Computed values

With r²SCAN on HSE06 geometries, we obtain for the W<sub>Si</sub> defect in 3C-SiC (3C polytype, charge 0, spin 1, about Td symmetry, nucleus: Si with 4 C at 1.89 Å, 4.36 Å from the atom with the most spin, mean of 6 alike) a net spin within the atom's Voronoi cell of 0.001 electrons. With PBEsol on HSE06 geometries, we obtain for Mg on Hf's site next to Nb on Hf's site in monoclinic HfO2 (P21/c) (charge -2, spin 1/2, about C1 symmetry, nucleus: Hf with 7 O at 2.06 to 2.27 Å, 3.28 Å from the atom with the most spin) a net spin within the atom's Voronoi cell of 0.001 electrons. Calculations on the In<sub>P</sub> defect in zinc-blende InP (charge +2, spin 1, about C3v symmetry, nucleus: In with 4 P at 2.54 to 2.57 Å, 6.49 Å from the atom with the most spin, mean of 6 alike) with r²SCAN on HSE06 geometries (remark: the ground state is unsure) yield a net spin within the atom's Voronoi cell of 0.012 electrons. Calculations on the (Zn<sub>Ga</sub> + O<sub>P</sub>) complex in zinc-blende GaP (charge -1, spin 1/2, about Cs symmetry, nucleus: Ga with 3 P at 2.38 to 2.39 Å, with the most spin) with HSE06 hybrid DFT (remark: this charge is never the stable one) yield a net spin within the atom's Voronoi cell of 0.386 electrons, a PAW-sphere s spin population of the atom of 0.139 electrons, a p-orbital spin population in the atom's PAW sphere of 0.184 electrons and a d contribution to the site's PAW-sphere spin magnetisation of -0.003 electrons. Calculations on the Pd<sub>Sn</sub> defect in rutile SnO<sub>2</sub> (P4<sub>2</sub>/mnm, #136) (charge -1, spin 1/2, about C2h symmetry, nucleus: Sn with 6 O at 2.05 to 2.08 Å, 3.69 Å from the atom with the most spin, mean of 4 alike) with PBEsol on HSE06 geometries yield a net spin within the atom's Voronoi cell of 0.003 electrons. Calculations on the (Si<sub>Al</sub> + C<sub>O</sub>) complex in α-Al<sub>2</sub>O<sub>3</sub> (R-3c, #167) (charge +2, spin 1/2, about C1 symmetry, nucleus: C with 1 O at 1.53 Å, 1 Si at 1.87 Å and 2 Al at 2.07 to 2.09 Å, part of the defect and with the most spin) with r²SCAN on HSE06 geometries yield a net spin within the atom's Voronoi cell of 0.685 electrons. Calculations on the (F<sub>O</sub> + Cl<sub>O</sub>) complex in m-ZrO<sub>2</sub> (charge -1, spin 1/2, on the O site with 3 Zr at a mean 2.09 Å and the O site with 3 Zr at a mean 2.09 Å, about C1 symmetry, nucleus: Zr with 6 O at 2.09 to 2.37 Å and 1 Cl at 2.49 Å, with the most spin) with PBEsol on HSE06 geometries (remark: this charge is never the stable one) yield a net spin within the atom's Voronoi cell of 0.233 electrons. With PBEsol on HSE06 geometries, we obtain for the (Co<sub>i</sub> + Ga<sub>Si</sub>) complex in diamond cubic Si (Fd-3m, #227) (charge 0, spin 1, about C3v symmetry, nucleus: Co with 1 Ga at 2.43 Å and 9 Si at 2.45 to 2.76 Å, part of the defect and with the most spin) a net spin within the atom's Voronoi cell of 1.311 electrons.